Calculated properties

Ni–ligand bond scission in Ni(CH3C(CH2)CH3)* forming Ni* and CH3C(CH2)CH3* on NiAl(100) with Al termination by r²SCAN+rVV10//rev-vdW-DF2 (remark: this method puts whole depositions too far uphill) -> reaction energy E_rxn, non-interacting separate adsorbates 0.21 eV
a-In–Ga–Zn–O with cation ratio In:Ga:Zn = 1:3:6, Ga atom (bonded to 4 O; 3.80 Å from the defect) at interstitial H (charge -1; as H on metal; nearest metals Zn at 1.6 Å, Zn at 1.8 Å, Zn at 2.6 Å, Ga at 2.9 Å and Ga at 3.4 Å) by LAK on r²SCAN geometries (remark: such values missed their lab check; a learned potential made the glass; usually not the lowest form at this charge; includes a lasting rearrangement of the glass) -> ⁷¹Ga quadrupole coupling constant (C_Q) 13.8 MHz
CuCl(110) slab, reaction Cu* + PEt3(g) → Cu(PEt3)* at a top Cu atom (originally bonded to 3 Cl), A = 1.60 nm² per surface cell by rev-vdW-DF2//r²SCAN+rVV10 (remark: not checked against measurements; the whole slab distorted, so it may not be the real surface) -> ΔE_uptake of the ligand -1.62 eV
F substituting for N in a stack of a-HfO2 and a-SiO2 between TiN(001) electrodes, with 1.7 extra O per nm², in the electrode's outer plane at interface 1 (with the amorphous HfO2), at a site bonded to 5 Ti, 8.6×10¹³ per cm² by LAK (remark: one site in one model; only its sign was checked against measurements) -> change in the barrier to electrons at the gate electrode (positive when the effective work function goes up) -0.10 eV
Al-for-Hf substitution in the TiN(001)/a-HfO2/TiN(001) stack, in a-HfO2, 3.2 Å from the outermost electrode plane of interface 1, 1N+5O coordination, 8.6×10¹³ cm⁻² by DFT (PBEsol) (remark: one site in one model; the defect moves or rebonds away from this site; includes a wider rearrangement of the stack; not checked against measurements) -> formation energy at the Fermi level of the electrode, with fcc Al and hcp Hf as reservoirs 1.36 eV
amorphous In2O3, In atom (bonded to 5 O; 3.23 Å from the defect) at an O vacancy holding two H (charge +2; as one H on metal and a hydroxyl; the missing O was bonded to 3 In; nearest metals In at 2.2 Å, In at 2.3 Å, In at 2.4 Å, In at 3.2 Å and In at 3.2 Å) by HSE06 on r²SCAN geometries (remark: such values missed their lab check, which had only other elements; a learned potential made the glass) -> ¹¹⁵In nuclear quadrupole coupling constant (C_Q) -276 MHz
NbSi2 (space group P6222, no. 180), vacancy-mediated migration of rhodium, substitutional on the Nb site, paired with a Nb vacancy, chemical potentials limited by the elemental phases or spontaneous vacancy formation, competing compounds neglected by PBEsol on r²SCAN geometries (remark: the same calculation in r2SCAN missed its lab check; an upper bound; diffusion in real samples may be far faster) -> activation energy for diffusion including vacancy formation in the niobium-rich limit 8.50 eV, activation energy for diffusion including vacancy formation in the silicon-rich limit 6.52 eV
the aqueous cleavage of the Si-O bond of Si(OH)3-OH by H3PO4, 1 further explicit water, etchant at 1 mol/L, associative path by PBE0-D3(BJ)/SMD//B3LYP-D4 (remark: this method missed its lab check; the change with temperature is unreliable) -> log10(k_Eyring/s⁻¹) per bond at 80 °C with 1 mol/L etchant 3.6, log10(k_Eyring/s⁻¹) per bond at 160 °C with 1 mol/L etchant 3.4
NiAl3 (space group Pnma, no. 62), cementite-type structure, axes c < a < b, in tension along [001], other stresses relaxed by r2SCAN meta-GGA -> tensile stress (true) at 1% extension 1.52 GPa, tensile stress (true) at 2.5% extension 3.60 GPa, tensile stress (true) at 5% extension 6.61 GPa, tensile stress (true) at 7.5% extension 9.22 GPa, tensile stress (true) at 10% extension 10.3 GPa, tensile stress (true) at 12.5% extension 11.0 GPa
gaseous GeMe3(dmp), name: (3-dimethylaminopropyl)trimethylgermane by PBE0-D3(BJ)//ωB97X-D3(BJ) (remark: not checked against measurements) -> vertical IE 8.02 eV, AIE (cation rearranges) 7.16 eV
cubic rocksalt (B1) GaN with magnesium and tin substituting 12.5% and 12.5% of the cations, respectively, unstressed, disorder represented by a single Ga36Mg6Sn6N48 quasirandom cell by r2SCAN meta-GGA (remark: not checked against measurements) -> a-axis lattice constant 4.287 Å
missing oxygen atom near the interface of o-Hf0.5Zr0.5O2(100) on a-Al2O3, distance from interface 2 into o-Hf0.5Zr0.5O2: 4.6 Å, site bonded to 1 hafnium and 2 zirconium atoms by r2SCAN meta-GGA (remark: one site in one model; shallow levels aren't counted) -> stable charge state with the Fermi level at the VBM of orthorhombic Hf0.5Zr0.5O2 2 e, preferred charge state with EF at the bottom of the conduction band of orthorhombic Hf0.5Zr0.5O2 -2 e
CuAl2 (space group I4/mcm, no. 140), free-standing (110) slab, 3.11 nm thick,, 29-layer slab, Al-terminated on both sides, outermost Al–Al interlayer spacing 1.35 Å before relaxation, ordered O adlayer on the top surface at 4.9 atoms/nm², transport along [001] at 300 K by r2SCAN meta-GGA (remark: not checked against measurements) -> G_ball/W (ΔEF = -0.2 eV) 26.2 G₀/nm, G_ball/W (ΔEF = -0.1 eV) 27.2 G₀/nm, G_ball/W (ΔEF = +0.1 eV) 25.7 G₀/nm, G_ball/W (ΔEF = +0.2 eV) 27.0 G₀/nm
a Si vacancy near the interface of SiO2 on Si(001) (model 3), 7.6 Å into the Si from interface 1, at a site bonded to 4 Si by HSE06 hybrid DFT (remark: one site in one model; this method missed its lab check) -> isotropic 29Si hyperfine splitting constant of the atom bearing the most spin density, in the -1 charge state -280.2 MHz
protolysis of Sb(N(CH3)2)3 by N2H4 in the gas phase, giving Sb(N(CH3)2)2(NH2NH) and HN(CH3)2 by transition-state theory with Eckart tunneling on ωB97M-V//ωB97X-D3(BJ) (remark: this method missed its lab check on rates; part of the path wasn't followed, so the barrier may be higher) -> log10(k∞/k_coll) at 100 °C -14.7, log10(k∞/k_coll) at 200 °C -12.8, log10(k∞/k_coll) at 300 °C -11.6, log10(k∞/k_coll) at 400 °C -10.6
monoclinic HfO2 (space group P21/c), Ba on Hf's site next to N on O's site, charge -1, on the O site with 3 Hf at 2.04 to 2.14 Å, atom: Hf with 6 O at 1.99 to 2.79 Å and 1 N at 2.06 Å, 2.1 Å from the defect by PBEsol ΔSCF on r²SCAN geometries (remark: such values missed their lab check, which had only other elements; the frozen core may make Hf's shifts 10 to 20% too large) -> Hf 4f core-level shift relative to the perfect crystal -0.42 eV